Calculated properties

Within r2SCAN on r2SCAN+rVV10 geometries, the reaction P-O + CH3OH → P-OCH3 + H-O of one molecule with one P-O bond in PSG with a 1:8 P:Si atomic ratio (modeled as Si32P4O74) (single representative site, bond length 1.56 Å, bond angle 124° at the leaving O, nearest neighbors 4 O for the attacked P and 1 P and 1 Si for the leaving O) (remark: not checked against measurements; the glass is a bond-switching model) is found to have an energy of the pre-reaction complex relative to the gas-phase molecule and the bare glass of 0.36 eV.